Simulation summary

When the (10-10) face of Ti3Co2Cu3 in P-62m (t_film = 5.6 Å) is calculated with WC, the mean density of states in a window of roughly ±0.2 eV centred on E_F is 1.145 states/eV per atom.
When the (10-10) face of Ti2NiAl3 in P63/mmc (t_film = 4.4 Å) is calculated with HSE, the magnetic moment per atom is 0.4 μ_B/atom.
When the (11-20) surface of AgInSe2 in P3m1 (8.6 Å film) is calculated with DFT-LDA, the EA is 5.0 eV.
When SrPb4Se2S3 in Immm is calculated with r²SCAN (remark: doubtful), the average electron effective mass is 0.43 m_e.
We ran HSE on ordered SrMg1.5Cd0.5SbBi in Cm and found that its calculated energy gap is 1.2 eV.
When Al substituting for In (site 1 of 2) in a sheet of In2Te3 (1 in 14) is calculated with HSE, the EA is 3.7 eV.
When the (010) surface of SiGe in P21/m (5.9 Å film, hydrogen-capped) is calculated with LAK, the EA is 2.9 eV.
We ran DD-r²SCANH on Rb2GeF6 in P63mc and found that its calculated max. energy gap near E_F is 12.85 eV and its calculated highest occupied to lowest unoccupied eigenvalue gap is 12.85 eV.
We ran r²SCAN on a Te substitutional on Cl in elpasolite Cs2NaLaCl6 (on 1 of 18 sublattice sites) and found that its unit-cell parameter a is 11.09 Å, its average bond length at the dopant site (2 nearest neighbors) is 3.107 Å and its change in average atomic volume is 2.921 %.
We ran HSE on a (001) slab of CaLaSi2 (slab thickness of about 13 Å, indexed in the ordered cell, Si atoms nearest the surface replaced with Sn) and found that its calculated energy gap is 0.0 eV.
When a neutral Cu-site vacancy in Cu6BiO8 in Fm-3m (30-atom supercell, elemental reference states) is calculated with DFT-LDA (remark: doubtful: it includes the strain energy of another functional's geometry), the formation enthalpy is 1.7 eV.
When the (110) face of ordered Hf0.5Ti0.5Te2 in Imma (t_film = 5.5 Å) is calculated with r²SCAN, the ionization potential (IP) is 5.3 eV.
When CaZnAl in Imm2 is calculated with GGA-PBEsol, the bulk elastic modulus is 54 GPa.
We ran r²SCAN on Sn substituting for Sb in a sheet of AgSbGa2S5 (1 in 4) (remark: doubtful) and found that its total magnetization of the cell is 0.001 μ_B and its maximum atom-resolved spin moment is 0.000 μ_B.
When Ba4PoI4 in C2/m is calculated with PET-MAD-S 1.6 (machine-learned potential), the bulk elastic modulus is 16 GPa.
We ran r²SCAN on the (010) face of Bi2InS4Cl in C2/m (t_film = 9.7 Å) and found that its calculated energy gap is 1.8 eV.
We ran GGA-PBEsol on the (010) face of BaPtAuBi2 in P21/m (t_film = 9.8 Å) and found that its vacuum work function is 3.7 eV.
We ran r²SCAN on MgHf2Ni9 in C2/m and found that its mean density of states in a window of roughly ±0.4 eV centred on E_F is 0.877 states/eV per atom, its spin polarisation in the vicinity of the Fermi level is -26.42 % and its maximum atom-resolved spin moment is 0.345 μ_B.
We ran r²SCAN on a S substitutional on Br in ordered Cs0.5Rb0.5Br0.5I0.5 in P4/mmm (on 1 of 8 sublattice sites) and found that its total magnetization of the cell is 0.999 μ_B and its maximum atom-resolved spin moment is 0.517 μ_B.
We ran N12-SX on β-SrCN2 and found that its calculated minimum direct band gap is 5.300 eV.
We ran DD-RSH-CAM on a neutral Fe antisite on the Mo site in CsFeMo2O8 in P-3 (supercell of 36 atoms) (remark: not the ground state) and found that its calculated max. energy gap near E_F is 4.135 eV, its calculated highest occupied to lowest unoccupied eigenvalue gap is 4.135 eV, its total magnetization of the cell is 17 μ_B and its maximum atom-resolved spin moment is 4.421 μ_B.
We ran DFT-LDA on NbTeSe in Cm and found that its mean density of states in a window of roughly ±0.4 eV centred on E_F is 0.759 states/eV per atom and its NbSe2–NbTe2 mixing energy (R3m endmembers as reference) is 7.400 meV/atom.
When ordered BaLaSb0.5As0.5 in Cmcm is calculated with HSEsol, the mean density of states in a window of roughly ±0.4 eV centred on E_F is 0.782 states/eV per atom and the BaLaSb–BaLaAs mixing energy (I4/mmm endmembers as reference) is 15.75 meV/atom.
When a Co substitutional on Ga in wurtzite GaP (on 1 of 18 sublattice sites) is calculated with r²SCAN, the unit-cell parameter a is 3.826 Å, the unit-cell edge length c is 6.328 Å, the average bond length at the dopant site (4 nearest neighbors) is 2.259 Å and the change in average atomic volume is -0.973 %.
We ran HSE on a 2D sheet of ordered GeS0.25Se0.75 in P21/m (2L) and found that its calculated minimum direct band gap is 1.712 eV and its hole effective mass (harmonic mean over directions) is 0.412 m_e.
We ran MACE-MPA-0 (machine-learned potential) on Ni2InSn2 in Pmmn and found that its V/N is 19 Å3/atom.
We ran DFT-LDA on an In substitutional on Pb (site 2 of 3) in ordered PbSe0.75Te0.25 in Imm2 (on 1 of 16 sublattice sites) and found that its calculated highest occupied to lowest unoccupied eigenvalue gap is 0.000 eV.
When an Ir substitutional on Ge in kesterite Cu2ZnGeS4 in I-4 (on 1 of 4 sublattice sites) is calculated with HSE (remark: doubtful), the total magnetization of the cell is 1 μ_B and the maximum atom-resolved spin moment is 0.642 μ_B.
We ran PBEsol+U on the (100) face of MgZn2S3 in Cmc21 (t_film = 5.8 Å) (remark: doubtful: it includes the strain energy of another functional's geometry) and found that its specific surface energy is 0.5 J/m2.
When irarsite (IrAsS) in P213 is calculated with PET-OMAD-S (machine-learned potential), the isotropic aggregate V_P is 5.432 km s⁻¹, the shear sound speed (polycrystalline) is 3.153 km s⁻¹ and the θ_D from the mean sound velocity is 412.6 K.
We ran r²SCAN+SOC on a neutral Sb-site vacancy in BaIn2Sb in P4mm (supercell of 32 atoms) and found that its mean density of states in a window of roughly ±0.4 eV centred on E_F is 0.330 states/eV per atom.
When V3Mo3Si2 in R32 is calculated with PET-MAD-S 1.6 (machine-learned potential), the V/N is 14 Å3/atom.